Within PBEsol, Ba on the K site in monoclinic Cd2SrK2O4 [C2/m, monoclinic] (site fraction 1/6) is found to have a substitution energy E_sub of -1.76 eV.
In substituting for Sn in Au7Ag3Sn2 [P2/m] (1 in 4) was studied in r2SCAN, where its substitution energy E_sub equals -0.38 eV.